First-principles data

Mg-doped Pbcn Hf₀.₅Zr₀.₅O₂ (3.12 cat.% Mg) with compensating O vacancies on 1.56% of O sites, unstressed, disorder represented by a single Zr₁₆Hf₁₅MgO₆₃ quasirandom cell
functional: HSE06 on r2SCAN+rVV10 geometries
remark: not checked against measurements
energy relative to the polar orthorhombic Pca2_1 phase: 40.2 meV per formula unit

tetragonal (P42/nmc) phase of Hf₀.₅Zr₀.₅O₂ doped with Zn on 9.38% of cation sites, with 4.69% of the O sites vacant for charge compensation, unstressed, disorder represented by a single Zr₁₅Hf₁₄Zn₃O₆₁ quasirandom cell
functional: r2SCAN+rVV10
remark: this method missed its lab check; the tetragonal cell is distorted, and is tetragonal only on average
energy relative to the polar orthorhombic Pca2_1 phase: -37.4 meV per formula unit

ZrO₂, orthorhombic Pbca, antipolar, V_O site fraction 1.56%, uncompensated, fully relaxed Zr₃₂O₆₃ supercell
functional: r2SCAN+rVV10
remark: not checked against measurements
energy relative to the polar orthorhombic Pca2_1 phase: -15.1 meV per formula unit

antipolar orthorhombic (Pbca) ZrO2 with Mn on 6.25% of the cation sites and compensating vacancies on 3.12% of the O sites, stress-free, one quasi-random Zr30Mn2O62 cell
functional: HSE06 on r2SCAN+rVV10 geometries
remark: not checked against measurements
energy relative to the polar orthorhombic Pca2_1 phase: -6.0 meV per formula unit

antipolar Pbca ZrO₂ co-doped with 12.5% Y and 6.25% Ce on the cation sublattice and charge-compensated by 3.12% vacancies on the O sublattice, unstressed, disorder represented by a single Zr₂₆Y₄Ce₂O₆₂ quasirandom cell
functional: HSE06 on r2SCAN+rVV10 geometries
remark: not checked against measurements; the polar phase is strongly distorted; the antipolar phase is strongly distorted
energy relative to the polar orthorhombic Pca2_1 phase: 2.4 meV per formula unit

antipolar orthorhombic (Pbca) Hf0.5Zr0.5O2 with Co on 3.12% of the cation sites and compensating vacancies on 1.56% of the O sites, stress-free, one quasi-random Zr16Hf15CoO63 cell
functional: r2SCAN meta-GGA
remark: not checked against measurements
energy relative to the polar orthorhombic Pca2_1 phase: -10.1 meV per formula unit

scandium-doped ZrO₂, monoclinic P21/c polymorph, 12.5% cation-site substitution, 3.12% of O sites vacant as compensation, unstressed, disorder represented by a single Zr₂₈Sc₄O₆₂ quasirandom cell
functional: DFT (PBEsol)
remark: not checked against measurements; the polar phase is strongly distorted
energy relative to the polar orthorhombic Pca2_1 phase: -44.3 meV per formula unit

tetragonal ZrO₂:Al,Ta (P42/nmc, 6.25% Al and 6.25% Ta relative to all cations), unstressed, disorder represented by a single Zr₂₈Al₂Ta₂O₆₄ quasirandom cell
functional: DFT-LDA
remark: the same calculation in r2SCAN+rVV10 missed its lab check
energy relative to the polar orthorhombic Pca2_1 phase: -3.5 meV per formula unit

monoclinic (P21/c) ZrO2 with Er on 12.5% of the cation sites and compensating vacancies on 3.12% of the O sites, stress-free, one quasi-random Zr28Er4O62 cell
functional: HSE06 on r2SCAN+rVV10 geometries
remark: not checked against measurements; a more distorted form of the stress-free polar phase is lower
energy relative to the polar orthorhombic Pca2_1 phase: -55.1 meV per formula unit

antipolar orthorhombic (Pbca) ZrO2 with Sm on 12.5% of the cation sites and compensating vacancies on 3.12% of the O sites, stress-free, one quasi-random Zr28Sm4O62 cell
functional: r2SCAN meta-GGA
remark: not checked against measurements; a more distorted form of the stress-free polar phase is lower
energy relative to the polar orthorhombic Pca2_1 phase: -12.2 meV per formula unit

nonpolar orthorhombic Pbcn polymorph of HfO₂ at cation fractions of 3.12% Gd and 3.12% Nb, unstressed, disorder represented by a single Hf₃₀GdNbO₆₄ quasirandom cell
functional: r2SCAN+rVV10
remark: not checked against measurements
energy relative to the polar orthorhombic Pca2_1 phase: 63.5 meV per formula unit

antipolar Pbca ZrO₂ co-doped with 6.25% Gd and 3.12% Ti on the cation sublattice and charge-compensated by 1.56% vacancies on the O sublattice, unstressed, disorder represented by a single Zr₂₉Gd₂TiO₆₃ quasirandom cell
functional: DFT-LDA
remark: not checked against measurements
energy relative to the polar orthorhombic Pca2_1 phase: -7.7 meV per formula unit